Computed values

| Crystal | Symmetry | Case | Method | Remark | Result |
|---|---|---|---|---|---|
| zinc-blende AsGa | - | (Te(As) + Hᵢ) complex, charge-state-specific ground-state geometry | DD-r2SCAN | - | minimum principal component of the elastic dipole tensor for q = 0 (positive = expansive) 7.1 eV; intermediate eigenvalue of the elastic dipole tensor in charge state 0 (positive for lattice expansion) 7.1 eV; elastic dipole tensor, max. principal value (q = 0, > 0 for expansion) 7.7 eV |
| wurtzite GaN | P6₃mc | (Ca(Ga) + Zn(Ga)) complex, charge-state-specific ground-state geometry | DD-r2SCAN | not checked against measurements | lowest eigenvalue of the elastic dipole tensor in charge state -1, with the Fermi level at the VBM (positive for lattice expansion) 14.2 eV; middle of the three eigenvalues of the elastic dipole P, charge state q = -1, Fermi level pinned at the VBM, P > 0 for expansion 17.2 eV; maximum principal elastic dipole, charge -1, E_F − E_VBM = 0 (positive for expansion) 17.6 eV |
| C-type O₃Y₂ | - | (Ca(Y) + Ge(Y)) complex, charge-state-specific ground-state geometry | DFT-HSE06 | the supercell may bias an open shell's anisotropy; not checked against measurements | lowest eigenvalue of the elastic dipole tensor in charge state +2, with the Fermi level at the VBM (positive for lattice expansion) -3.7 eV; middle of the three eigenvalues of the elastic dipole P, charge state q = +2, Fermi level pinned at the VBM, P > 0 for expansion -2.5 eV; maximum principal elastic dipole, charge +2, E_F − E_VBM = 0 (positive for expansion) 0.3 eV |
| 4H-CSi | P6₃mc | (As(Si) + Nᵢ) complex, charge-state-specific ground-state geometry | DFT-HSE06 | not checked against measurements | lowest eigenvalue of the elastic dipole tensor in charge state +1, with the Fermi level at the VBM (positive for lattice expansion) 9.4 eV; middle of the three eigenvalues of the elastic dipole P, charge state q = +1, Fermi level pinned at the VBM, P > 0 for expansion 12.3 eV; maximum principal elastic dipole, charge +1, E_F − E_VBM = 0 (positive for expansion) 35.3 eV |
| monoclinic ZrO2 | P21/c | Cl on O's site next to Nb on Zr's site, in its lowest form at each charge | DFT-HSE06 | the supercell may bias an open shell's anisotropy; not checked against measurements | lowest eigenvalue of the elastic dipole tensor in charge state +1, with the Fermi level at the VBM (positive for lattice expansion) -3.6 eV; middle of the three eigenvalues of the elastic dipole P, charge state q = +1, Fermi level pinned at the VBM, P > 0 for expansion 2.1 eV; maximum principal elastic dipole, charge +1, E_F − E_VBM = 0 (positive for expansion) 18.2 eV |